formula, theory, remark, result
InPSb (18.75% Sb)/HgMgS (50% Hg) heterostructure on a (110) InP substrate, HSE06 + spin-orbit coupling, this method failed a lab check: barrier for electrons, electron barrier from the first layer into the second -0.287 eV
In0.5625Al0.4375As0.4375P0.5625/InAlAs (12.5% In) heterostructure on a (001) GaAs substrate, HSE06 + spin-orbit coupling, -, electron barrier from the first layer into the second -0.088 eV; hole barrier from the first layer into the second 0.056 eV; theoretical first layer's gap 1.901 eV; theoretical second layer's gap 1.869 eV
PbTiO3/PbHfO3 heterostructure on a (001) PrScO3 substrate, a dielectric-dependent hybrid + spin-orbit coupling, this method failed a lab check: barrier for electrons, electron barrier from the first layer into the second 0.861 eV
PbZr0.25Ge0.75O3/PbTiO3 heterostructure on a (001) GdScO3 substrate, a dielectric-dependent hybrid + spin-orbit coupling, this method failed a lab check: barrier for electrons, electron barrier from the first layer into the second -0.367 eV
InGaAs (18.75% In)/InAlP (81.25% In) heterostructure on a (110) In0.1875Ga0.8125As substrate, HSE06 + spin-orbit coupling, -, electron barrier from the first layer into the second 0.390 eV; hole barrier from the first layer into the second 0.493 eV; theoretical first layer's gap 0.980 eV; theoretical second layer's gap 1.863 eV
KTaO3/SrSn0.25Ti0.75O3 on SrTiO3(001), a dielectric-dependent hybrid + spin-orbit coupling, this method failed a lab check: barrier for electrons, electron barrier from the first layer into the second 0.192 eV
In0.5Ga0.5As/In0.125Al0.875As on In0.25Ga0.75As(001), HSE06 + spin-orbit coupling, -, electron barrier from the first layer into the second 0.626 eV; hole barrier from the first layer into the second 0.527 eV; theoretical first layer's gap 0.731 eV; theoretical second layer's gap 1.884 eV
In0.4375Ga0.5625As0.3125Sb0.6875/HgZnTe (25% Hg) heterostructure on a (110) GaSb substrate, HSE06 + spin-orbit coupling, this method failed a lab check: barrier for electrons, electron barrier from the first layer into the second 0.590 eV